First-principles data

Calculations on a neutral missing oxygen atom (v$_\text{O}$) in rhombohedral barium titanate (35-atom cell, chemical potentials of the pure elements) with DFT (PBEsol) yield an energy of formation of 5.12 eV.
Calculations on tin incorporated on the cadmium sublattice (Sn$_\text{Cd}$) (site 2 of 2) in MgCd$_{2}$Zn$_{3}$O$_{6}$ (space group #8) (1 of 6 replaced) with r2SCAN meta-GGA yield a unit cell dimension a of 12.52 Å, a b lattice parameter of 3.348 Å, a unit-cell parameter c of 7.873 Å, a mean distance between the dopant and its 4 nearest neighbours of 2.102 Å and a ΔV/V (per-atom volumes) of 0.111 %.